Computed values

Within HSE, tetragonal Al₂BiP (space group P4̄m2, tetragonal) is found to have a theoretical least direct gap of 0.75 eV and a theoretical band gap with spin-orbit coupling of 0.09 eV.

a (111)-oriented monoclinic Co₂Al₉ surface (space group P2₁/c, monoclinic) (NSP calculation) was studied in r²SCAN, where its work function equals 4.09 eV.

monoclinic PbHg₂I₆ (space group C2/m, monoclinic) was studied in HSE, where its theoretical band gap equals 2.21 eV.

a (101̄1)-oriented rhombohedral Hf₄N₃ surface (space group R3m, rhombohedral) was studied in r²SCAN (remark: on the first side of (10−11), next to Hf), where its barrier to splitting adsorbed N2 in r2SCAN equals 0.51 eV and its energy of N2's fragments side by side in r2SCAN equals -6.76 eV.